According to r²SCAN+rVV10//rev-vdW-DF2, the reaction SiCl3OCH3* → SiCl2OCH3* + Cl* on Si-terminated TaSi2(10-12) (remark: not checked against measurements) has a reaction energy (each species adsorbed separately) of -1.42 eV.
At the RPBE//rev-vdW-DF2 level, CN* → C* + N* on Al/Co-terminated CoAl(110) (remark: not checked against measurements) shows a reaction energy (each species adsorbed separately) of 0.39 eV.
At the optB88-vdW//rev-vdW-DF2 level, CH2CH2I* → C2H4* + I* on Ni(111) (remark: not checked against measurements) shows a reaction energy (each species adsorbed separately) of -2.16 eV.
At the ωB97M-V//r²SCAN+rVV10 level, the reaction C2F3O2* + H* → CF3COOH at a full inhibitor layer of CF3COOH (bound by CF3COOH + NH2* → C2O2F3* + NH3; 3.4 per nm²) on a-Si3N4 with 4.3 NH2/nm² and 4.3 NH/nm² (1.16 nm² supercell) (remark: r2SCAN+rVV10 missed its lab check on layers' densities and losses; its edge-sharing tetrahedra may be unusually reactive; one patch of a glass that a learned potential made; the slab has a lower form) shows a reaction energy (to the separated products) of 3.96 eV.
According to r²SCAN+rVV10//rev-vdW-DF2, the surface reaction Al(CH3)3Cl_ads + Cu_ads → Al(CH3)2Cl_ads + Cu(CH3)_ads on Al-terminated θ-CuAl2(001) (remark: this method puts whole depositions too far uphill; the surface itself rearranges) has a reaction energy (each species adsorbed separately) of -0.35 eV.
At the r²SCAN+rVV10//rev-vdW-DF2 level, the reaction SiCl2F2* → SiClF2* + Cl* on Si-terminated NbSi2(10-12) (remark: not checked against measurements) shows a reaction energy (each species adsorbed separately) of -1.00 eV.
At the rev-vdW-DF2 level, the surface reaction Al(C2H5)2(ads) + TiCl4(ads) → Al(C2H5)2Cl(ads) + TiCl3(ads) on Al-terminated Al3Ti(110) (remark: this method puts whole depositions too far uphill) shows a reaction energy (each species adsorbed separately) of 0.39 eV.
According to optB88-vdW//rev-vdW-DF2, *Ru(CH2) → *Ru + *CH2 on Ru(0001) (remark: this method puts whole depositions too far uphill) has a reaction energy (each species adsorbed separately) of -0.14 eV.
At the HSE06-D3(BJ)//r²SCAN+rVV10 level, the reaction O-[C5H13O2Si]* + RuCp2 → O-Ru(C5H5)* + [C5H13O2Si]C5H5 (RuCp2 = bis(cyclopentadienyl)ruthenium) at a full inhibitor layer of trimethoxy(propyl)silane (bound by Si(nPr)(OMe)3 + H* → SiC5H13O2* + CH4O; 2.8 per nm²), less one molecule per cell, on amorphous SiO2 with 4.1 OH per nm² (1.45 nm² cell) (remark: not checked against measurements; one patch of a glass that a learned potential made; the separated products may be too high; the slab has a lower form) shows a reaction energy (from the separated reactants to the separated products) of 3.56 eV.
At the RPBE//rev-vdW-DF2 level, the reaction CH2C* → CHC* + H* on Rh(111) precovered with 6.0 CO per nm² (1.01 nm² cell) (remark: not checked against measurements) shows a reaction energy (each species adsorbed separately) of 0.60 eV.
At the r²SCAN+rVV10//rev-vdW-DF2 level, the surface reaction MoN(CO)2_ads → MoN(CO)_ads + CO_ads over Mo(110) (remark: this method puts whole depositions too far uphill) shows a reaction energy (each species adsorbed separately) of 0.24 eV.
At the RPBE//rev-vdW-DF2 level, the reaction CH3CCN(CH3)CH3* → N(CH3)2* + CH3CC* on Al/Ni-terminated NiAl(110) (remark: not checked against measurements) shows a reaction energy (each species adsorbed separately) of 0.07 eV.